| Formula | Space group | Functional | Result |
|---|---|---|---|
| tetragonal AlRh8 | I4/mmm | DFT (r2SCAN) | elastic tensor component C11 446 GPa; elastic tensor component C12 137 GPa; elastic tensor component C13 196 GPa; elastic tensor component C33 387 GPa; elastic tensor component C44 156 GPa; elastic tensor component C66 80.1 GPa |
| tetragonal Mo5VSi2 | P-4m2 | DFT (r2SCAN) | elastic tensor component C11 491 GPa; elastic tensor component C12 138 GPa; elastic tensor component C13 143 GPa; elastic tensor component C33 482 GPa; elastic tensor component C44 127 GPa; elastic tensor component C66 123 GPa |
| orthorhombic PtMg2Y | Cmcm | DFT (r2SCAN) | elastic tensor component C44 34.2 GPa; elastic tensor component C55 55.2 GPa; elastic tensor component C66 27.9 GPa |
| tetragonal AlGa4Rh5 | P4/mmm | DFT (r2SCAN) | elastic tensor component C11 314 GPa; elastic tensor component C12 161 GPa; elastic tensor component C13 161 GPa; elastic tensor component C33 313 GPa; elastic tensor component C44 88.3 GPa; elastic tensor component C66 91.1 GPa |
| orthorhombic AgSc2 | Pnma | DFT (r2SCAN) | elastic tensor component C44 44.3 GPa; elastic tensor component C55 14.2 GPa; elastic tensor component C66 37.8 GPa |
| Sr3Ga2Si2 | Immm | DFT (r2SCAN) | elastic tensor component C11 123 GPa; elastic tensor component C12 17.1 GPa; elastic tensor component C13 21.7 GPa; elastic tensor component C22 86.8 GPa; elastic tensor component C23 24.1 GPa; elastic tensor component C33 94.3 GPa |
| tetragonal Fe4Ta | I4/m | DFT (r2SCAN) | elastic tensor component C16 5.7 GPa |
| MnFeCo6 | Amm2 | DFT (r2SCAN) | elastic tensor component C11 364 GPa; elastic tensor component C12 149 GPa; elastic tensor component C13 61.3 GPa; elastic tensor component C22 279 GPa; elastic tensor component C23 149 GPa; elastic tensor component C33 358 GPa |
| tetragonal Sc2La2O | P4/mmm | DFT (r2SCAN) | elastic tensor component C11 108 GPa; elastic tensor component C12 9.0 GPa; elastic tensor component C13 47.9 GPa; elastic tensor component C33 155 GPa; elastic tensor component C44 52.4 GPa; elastic tensor component C66 40.1 GPa |
| monoclinic In2Sc3Te6 | C2/m | r²SCAN+rVV10 | elastic tensor component C46 8.7 GPa |
| KNO2 | P21/c | DFT (r2SCAN) | elastic tensor component C11 19.9 GPa; elastic tensor component C12 17.1 GPa; elastic tensor component C13 11.1 GPa; elastic tensor component C22 29.7 GPa; elastic tensor component C23 12.8 GPa; elastic tensor component C33 24.0 GPa |
| orthorhombic Nb3BP | Cmcm | DFT (r2SCAN) | elastic tensor component C44 113 GPa; elastic tensor component C55 137 GPa; elastic tensor component C66 138 GPa |
| monoclinic PdGeSe4 | P2/m | r²SCAN+rVV10 | elastic tensor component C44 8.1 GPa; elastic tensor component C55 9.4 GPa; elastic tensor component C66 51.7 GPa; elastic tensor component C15 2.3 GPa; elastic tensor component C25 -4.6 GPa; elastic tensor component C35 0.1 GPa |
| Y4BTe3 | Cmmm | r²SCAN+rVV10 | elastic tensor component C11 119 GPa; elastic tensor component C12 38.6 GPa; elastic tensor component C13 56.5 GPa; elastic tensor component C22 126 GPa; elastic tensor component C23 25.5 GPa; elastic tensor component C33 130 GPa |
| monoclinic C4H9ClO2S | P2_1/c | r²SCAN+rVV10 | elastic tensor component C11 23.6 GPa; elastic tensor component C12 9.7 GPa; elastic tensor component C13 8.6 GPa; elastic tensor component C22 22.1 GPa; elastic tensor component C23 13.6 GPa; elastic tensor component C33 18.7 GPa |
| tetragonal Au3Ca5 | I4/mcm | DFT (r2SCAN) | elastic tensor component C11 65.0 GPa; elastic tensor component C12 31.0 GPa; elastic tensor component C13 33.8 GPa; elastic tensor component C33 48.9 GPa; elastic tensor component C44 17.2 GPa; elastic tensor component C66 19.4 GPa |
| trigonal TeSe2 | P-3m1 | r²SCAN+rVV10 | elastic tensor component C11 88.3 GPa; elastic tensor component C12 22.3 GPa; elastic tensor component C13 15.7 GPa; elastic tensor component C33 30.4 GPa; elastic tensor component C44 13.2 GPa; elastic tensor component C14 -7.4 GPa |
| tetragonal Rh3Si | I4/mcm | DFT (r2SCAN) | elastic tensor component C11 353 GPa; elastic tensor component C12 170 GPa; elastic tensor component C13 205 GPa; elastic tensor component C33 419 GPa; elastic tensor component C44 79.6 GPa; elastic tensor component C66 107 GPa |
| triclinic V3RhS6 | P-1 | DFT (r2SCAN) | elastic tensor component C11 146 GPa; elastic tensor component C12 35.3 GPa; elastic tensor component C13 55.9 GPa; elastic tensor component C22 136 GPa; elastic tensor component C23 55.9 GPa; elastic tensor component C33 160 GPa |
| Sr2Pb | Pnma | DFT (r2SCAN) | elastic tensor component C44 14.5 GPa; elastic tensor component C55 14.6 GPa; elastic tensor component C66 22.7 GPa |
| tetragonal Pd12MnLa3 | P4/mmm | DFT (r2SCAN) | elastic tensor component C11 170 GPa; elastic tensor component C12 99.0 GPa; elastic tensor component C13 105 GPa; elastic tensor component C33 172 GPa; elastic tensor component C44 51.1 GPa; elastic tensor component C66 45.7 GPa |
| cubic IrMoTaHf | F-43m | DFT (r2SCAN) | elastic tensor component C11 449 GPa; elastic tensor component C12 133 GPa; elastic tensor component C44 95.9 GPa |
| tetragonal Al2Zn2Ba | I4/mmm | DFT (r2SCAN) | elastic tensor component C11 114 GPa; elastic tensor component C12 8.5 GPa; elastic tensor component C13 39.3 GPa; elastic tensor component C33 80.1 GPa; elastic tensor component C44 52.6 GPa; elastic tensor component C66 29.0 GPa |
| orthorhombic In3Rh2NiZr2Hf | Amm2 | DFT (r2SCAN) | elastic tensor component C11 181 GPa; elastic tensor component C12 115 GPa; elastic tensor component C13 113 GPa; elastic tensor component C22 223 GPa; elastic tensor component C23 122 GPa; elastic tensor component C33 219 GPa |